Simulation summary

- willemite-II silicon nitride (space group I-43d), +0.8% [001] uniaxial strain: GFN1-xTB (tight binding) (remark: doubtful) hole eff. mass (directional harmonic avg.) 2.421 m0
- t-tellurium, biaxially strained by -1% in the (0001) plane: r²SCAN hole eff. mass (directional harmonic avg.) 0.190 m0 [observed: unstrained Te (P3121): hole mass = 0.19 m_e (density-of-states)]